Calculated properties

At the DFT-HSE06 level, tetragonal TlICl [I4/mmm] shows a computed band gap of 2.45 eV.
According to DFT-r2SCAN, TiTaIn2 [P4/mmm] has a colour parameter L* of 75, a CIELAB red-green coordinate a* of 1, a b* (CIELAB color) of 2 and a C* value in CIELAB color space of 2.
At the DFT-r2SCAN level, hexagonal samarium iridium boride SmIr₃B₂ [P6/mmm] shows an ε2^inter(3 eV) of 18 and an ε2^inter(5 eV) of 11.
According to DFT-r2SCAN, tetragonal intermetallic FeRhAl₂ [P4/mmm] has a ρ × λ (worst axis) of 33.9 ×10⁻¹⁶ Ω m².
According to r2SCAN+rVV10, triclinic C₃₀H₂₂Cl₂N₂O₄Pt [P1̄] has a cohesion energy calculated with SO coupling of 5.25 eV atom⁻¹.
At the DFT-r2SCAN level, tetragonal intermetallic ScCuIn₅ [P4/mmm] shows a N(EF) of 0.38 per eV per atom.
At the DFT-r2SCAN level, monoclinic intermetallic MgAu₂Zn₂Ga₂ [C2/m] shows a shear modulus of 20.7 GPa, a modulus of elasticity of 57.6 GPa, a Poisson ratio (ν) of 0.39, a density of 9.48 g/cm³, an incompressibility K of 83.0 GPa and a universal elastic anisotropy index of 2.7.
According to r2SCAN+U, monoclinic barium erbium iron oxide BaErFe₄O₇ [C2] has a hole effective mass at 17° from the normal to the ab plane of 4.2 m_0, a mh at 17° to [100] of 5.8 m_0 and a mh* along b of 7.8 m_0.